[r2SCAN+rVV10 on rescaled r2SCAN geometries] Ta5N6 in P6_3/mcm, hexagonal, interstitial O, under 1 bar of O2, if no compound forms (remark: not checked against measurements; the real crystal is probably full of vacancies, unlike this ideal one): log10 of the solubility in O atoms per host atom (100 °C) = -13.6, log10 of the solubility in O atoms per host atom (400 °C) = -9.8, log10 of the solubility in O atoms per host atom (800 °C) = -8.0
[r2SCAN+rVV10 on rescaled r2SCAN geometries] ZrSi2 in Cmcm, interstitial O, under 1 bar of O2, if no compound forms (remark: not checked against measurements; beyond the dilute limit, so only a formal value): log10 of the solubility in O atoms per host atom (100 °C) = 15.4, log10 of the solubility in O atoms per host atom (400 °C) = 6.4, log10 of the solubility in O atoms per host atom (800 °C) = 2.3
[DFT-r2SCAN] VSi2 in P6_222, hexagonal, interstitial O, under 1 bar each of H2O and H2, if no compound forms (remark: not checked against measurements): log10 of the solubility in O atoms per host atom (100 °C) = -35.8, log10 of the solubility in O atoms per host atom (400 °C) = -20.7, log10 of the solubility in O atoms per host atom (800 °C) = -13.6